With PBEsol, we obtain for the (001) surface of PdNi4 (C2/m) (10.6 Å film) a DOS within ~0.2 eV of EF of 1.747 states/eV per atom, a DOS spin polarization near EF of -79.71 % and a maximum spin magnetic moment on a single atom of 0.771 μB.

With PBE, we obtain for the (110) fcc Ca surface (#225) (d_slab = 17.4 Å) a DOS within ~0.2 eV of EF of 1.375 states/eV per atom.

Calculations on L10 PdAu with PBEsol (remark: doubtful) yield a DOS within ~0.2 eV of EF of 0.673 states/eV per atom.

Calculations on a (001) film of Fe2Ni3 (about 13 Å thick ({110} on the underlying cubic axes), with Co for the outermost Ni) with AM05 yield a DOS within ~0.2 eV of EF of 1.032 states/eV per atom, a DOS spin polarization near EF of -68.13 % and a maximum spin magnetic moment on a single atom of 2.719 μB.

Calculations on the (100) CaBe2Ge2 surface (#129) (d_slab = 8.1 Å) with LDA yield a DOS within ~0.2 eV of EF of 0.260 states/eV per atom.

With PBEsol, we obtain for the (001) C54-TiSi2 surface (d_slab = 6.4 Å) a DOS within ~0.2 eV of EF of 0.909 states/eV per atom.

Calculations on the (010) Pd7Se2 surface (#14) (d_slab = 5.3 Å) with PBEsol yield a DOS within ~0.2 eV of EF of 0.902 states/eV per atom.

Calculations on the (100) Cu2Sb-type MnAlGe surface (#129) (d_slab = 3.8 Å) with optB86b-vdW yield a DOS within ~0.2 eV of EF of 0.821 states/eV per atom, a DOS spin polarization near EF of -34.65 % and a maximum spin magnetic moment on a single atom of 2.800 μB.

With PBEsol, we obtain for the (11-20) ordered Hf0.5Zr0.5C surface (#166) (d_slab = 9.8 Å) a DOS within ~0.2 eV of EF of 0.343 states/eV per atom.

Calculations on the (11-20) RhCo surface (#187) (d_slab = 9.2 Å) with PBEsol (remark: doubtful) yield a DOS within ~0.2 eV of EF of 1.296 states/eV per atom.

Calculations on the (11-20) CSi2 surface (#156) (d_slab = 4.8 Å) with LDA yield a DOS within ~0.2 eV of EF of 0.378 states/eV per atom.

Calculations on the (10-10) face of silver subfluoride (Ag2F) (d_slab = 10.2 Å) with PBEsol yield a DOS within ~0.2 eV of EF of 0.104 states/eV per atom.

With PBEsol, we obtain for the (001) C54 TiGe2 surface (d_slab = 10.9 Å) a DOS within ~0.2 eV of EF of 0.717 states/eV per atom.

With PBE, we obtain for 211 MAX phase V2AlC a DOS within ~0.2 eV of EF of 0.580 states/eV per atom.

Calculations on an atomically thin sheet of NbMoS4 (#8) (1 ML) with optB88-vdW yield a DOS within ~0.2 eV of EF of 0.500 states/eV per atom.

With optB88-vdW, we obtain for La2PtAu (Amm2) a DOS within ~0.2 eV of EF of 0.825 states/eV per atom and a mean carrier speed at the Fermi energy of 4.671 10⁵ m/s.

Calculations on W2CO (#156) with PBE yield a DOS within ~0.2 eV of EF of 0.356 states/eV per atom and a mean carrier speed at the Fermi energy of 2.930 10⁵ m/s.

With PBEsol, we obtain for the (110) Ir4ZnAlB4 surface (#12) (d_slab = 5.7 Å) a DOS within ~0.2 eV of EF of 0.608 states/eV per atom.

With PBE+D3(BJ), we obtain for an atomically thin sheet of Nb3MoS8 (#160) (1 ML) a DOS within ~0.2 eV of EF of 0.661 states/eV per atom.

Calculations on LaYAl6 (P-6m2) with PBEsol yield a DOS within ~0.2 eV of EF of 0.335 states/eV per atom.

Calculations on delta′-LiAl3 (#221) with PBE+D3 yield a DOS within ~0.2 eV of EF of 0.310 states/eV per atom and a mean carrier speed at the Fermi energy of 12.15 10⁵ m/s.

Calculations on the (010) VWSi4 surface (#65) (d_slab = 15.6 Å) with r²SCAN+rVV10 yield a DOS within ~0.2 eV of EF of 0.500 states/eV per atom.

With PBE, we obtain for the (001) Ti2MoSi6 surface (#21) (d_slab = 13.0 Å) a DOS within ~0.2 eV of EF of 0.613 states/eV per atom.

Calculations on CoPt2Ni (#47) with PBEsol yield a DOS within ~0.2 eV of EF of 1.117 states/eV per atom, a mean carrier speed at the Fermi energy of 3.258 10⁵ m/s, a DOS spin polarization near EF of -53.51 % and a maximum spin magnetic moment on a single atom of 1.996 μB.

Calculations on the (10-10) GaSe surface (#194) (d_slab = 13.3 Å) with PBE yield a DOS within ~0.2 eV of EF of 0.358 states/eV per atom.

With WC, we obtain for the (010) ordered Ga0.5Al0.5Sb surface (#8) (d_slab = 5.6 Å) a DOS within ~0.2 eV of EF of 0.360 states/eV per atom.

Calculations on the (111) Au surface (#225) (d_slab = 7.2 Å) with r2SCAN yield a DOS within ~0.2 eV of EF of 0.303 states/eV per atom.

With PBE, we obtain for the (101) KFe2As2 surface (#139) (d_slab = 7.1 Å) a DOS within ~0.2 eV of EF of 0.771 states/eV per atom, a DOS spin polarization near EF of -52.03 % and a maximum spin magnetic moment on a single atom of 2.296 μB.

Calculations on the (010) TiCoSi surface (#62) (d_slab = 5.5 Å) with PBEsol yield a DOS within ~0.2 eV of EF of 0.767 states/eV per atom.

With PBEsol, we obtain for the (010) PtSeTe surface (#8) (d_slab = 3.9 Å) a DOS within ~0.2 eV of EF of 0.364 states/eV per atom.

Calculations on rock-salt TiC (#225) with PBEsol yield a DOS within ~0.2 eV of EF of 0.150 states/eV per atom and a mean carrier speed at the Fermi energy of 5.667 10⁵ m/s.

Calculations on the (11-20) CdSnP2 surface (#160) (d_slab = 6.2 Å) with vdW-DF-C09 (remark: doubtful) yield a DOS within ~0.2 eV of EF of 0.228 states/eV per atom.